Calculated properties

MgTiPd2 [Immm]
functional: EAM (force field)
ω_max(Γ) of the simulation cell: 326.0 cm-1

LiScTe2 [P-3m1]
functional: r²SCAN+D3(BJ)-ATM
ω_max(Γ) of the simulation cell: 316.8 cm-1

LaSc₂InN [P4/mmm, no. 123]
functional: PET-OMat-S (machine-learned potential)
ω_max(Γ) of the simulation cell: 419.9 cm-1

Ni4Ag [Immm]
functional: EAM (force field)
ω_max(Γ) of the simulation cell: 283.6 cm-1

Mg₂BiAsO₆ [Cmcm, no. 63]
functional: r2SCAN meta-GGA
ω_max(Γ) of the simulation cell: 942.0 cm-1

CaHgAs [P-1, no. 2]
functional: GGA-PBEsol
ω_max(Γ) of the simulation cell: 197.3 cm-1

Y₃InO₆ [R3, no. 146]
functional: r2SCAN meta-GGA
ω_max(Γ) of the simulation cell: 590.2 cm-1
excess enthalpy over a mechanical mixture of R-3c In₂O₃ and R-3c Y₂O₃: 15.57 meV atom⁻¹

InGeScTe₃ [C2, no. 5]
functional: MACE-MPA-0 (machine-learned potential)
remark: doubtful: it relaxed to a cell whose proportions differ from the given one's by over 8%
ω_max(Γ) of the simulation cell: 182.5 cm-1

BaSnO₃ [Pnma, no. 62]
functional: GGA-PBEsol
ω_max(Γ) of the simulation cell: 671.8 cm-1

Sr₂WO₅ [C2/c, no. 15], +2.4% (001) biaxial strain, out-of-plane dimension fixed
functional: PET-OMAD-S (machine-learned potential)
ω_max(Γ) of the simulation cell: 907.5 cm-1
strain energy per atom: 8.142 meV atom⁻¹
mean in-plane normal stress in the tension-positive convention: 3.241 GPa

RbCdF2Br [P4mm]
functional: GGA-PBEsol
ω_max(Γ) of the simulation cell: 404.7 cm-1

ScPO₃ [R3m, no. 160]
functional: GGA-PBEsol
ω_max(Γ) of the simulation cell: 866.5 cm-1

Ba₂AlTaO₆ [Fm-3m, no. 225]
functional: r2SCAN meta-GGA
ω_max(Γ) of the simulation cell: 784.4 cm-1

TiNb2Ni3 [P4/mmm]
functional: PET-OMat-S (machine-learned potential)
ω_max(Γ) of the simulation cell: 304.6 cm-1

HfS2Cl2 [P-1]
functional: HSE06+D3
ω_max(Γ) of the simulation cell: 572.0 cm-1

CsRbNaP [P6₃mc, no. 186]
functional: vdW-DF3-opt2
remark: doubtful
ω_max(Γ) of the simulation cell: 171.8 cm-1

ThNCl [R-3m, no. 166]
functional: GGA-PBEsol
ω_max(Γ) of the simulation cell: 594.1 cm-1

Ca₄Si₂Se₇S [Pm, no. 6]
functional: PET-OMat-S (machine-learned potential)
ω_max(Γ) of the simulation cell: 465.1 cm-1
excess enthalpy over a mechanical mixture of Ama2 Ca₂SiS₄ and Ama2 Ca₂SiSe₄: -5.754 meV atom⁻¹

PtNi5 [P2/m]
functional: EAM (force field)
ω_max(Γ) of the simulation cell: 306.1 cm-1

KH₂N [Cm, no. 8]
functional: r2SCAN meta-GGA
ω_max(Γ) of the simulation cell: 3449 cm-1

Ta2TiNi6Al3 [Immm]
functional: EAM (force field)
ω_max(Γ) of the simulation cell: 307.6 cm-1
excess enthalpy over a mechanical mixture of Fm-3m TiNi₂Al and Fm-3m TaNi₂Al: -18.05 meV atom⁻¹

Ba₂Y₂Ag₂S₄TeSe [Amm2, no. 38]
functional: PET-MAD-S 1.6 (machine-learned potential)
ω_max(Γ) of the simulation cell: 268.1 cm-1

Ag2ZnSiSe3S [Pmn21]
functional: r2SCAN meta-GGA
ω_max(Γ) of the simulation cell: 487.9 cm-1
excess enthalpy over a mechanical mixture of Pmn21 Ag₂ZnSiS₄ and Pmn21 Ag₂ZnSiSe₄: -4.483 meV atom⁻¹

CuAgAl₂Br₈ [C2, no. 5]
functional: r2SCAN meta-GGA
ω_max(Γ) of the simulation cell: 406.0 cm-1